{"formula": "ordered Ba0.5Sr0.5PtO3", "sg": "P2_1/c, monoclinic", "xc": "DFT-HSE06", "theoretical band gap [eV]": 3.60}